Simulation summary

WSSe on PtSTe
functional: r2SCAN+rVV10 with HSE06 band edges
electron barrier from the lower sheet into the upper: 0.417 eV

SrFI on HfS2
functional: r2SCAN+rVV10 with HSE06 band edges
electron barrier from the lower sheet into the upper: 3.09 eV

PtSeTe on MoTeSe
functional: r2SCAN+rVV10 with HSE06 band edges
electron barrier from the lower sheet into the upper: 0.393 eV

HfSeS on Mo0.25W0.75Te2
functional: r2SCAN+rVV10 with HSE06 band edges
remark: unreliable, as it has next to no gap
electron barrier from the lower sheet into the upper: -1.04 eV

YOI on WTe2
functional: r2SCAN+rVV10 with HSE06 band edges
electron barrier from the lower sheet into the upper: 1.13 eV

1L-WSeS/1L-BiOBr
functional: r2SCAN+rVV10 with HSE06 band edges
electron barrier from the lower sheet into the upper: 0.839 eV

WS2 on antimonene
functional: r2SCAN+rVV10 with HSE06 band edges
electron barrier from the lower sheet into the upper: -0.375 eV

1L-PtS2/1L-GeH
functional: r2SCAN+rVV10 with HSE06 band edges
electron barrier from the lower sheet into the upper: -1.12 eV